First-principles data

Ni9FeNb2 (P4/mmm), constrained to the Zr2FeNi9 lattice
functional: r2SCAN+rVV10
magnetic moment: 0.4 μ_B/atom